Simulation summary

According to r²SCAN, AgAuZn2 [Fm-3m] has an electron phonon coupling lambda of 0.45, a three lowest branches share of lambda of 52 %, a superconducting temperature of 0.32 K, a superconducting temperature anisotropic of 0.36 K, a superconducting temperature by McMillan's formula of 0.39 K and a superconducting temperature by Allen and Dynes formula of 0.40 K.
At the r²SCAN level, FePTa [Pnma] shows an electron phonon coupling lambda of 0.15, a three lowest branches share of lambda of 10 %, a superconducting temperature of 0.00 K, a superconducting temperature anisotropic of 0.00 K, a Sommerfeld coefficient with phonon enhancement of 1.9 mJ/(K² mol of formula units) and a states of both spins at Fermi level of 0.23 per eV per atom.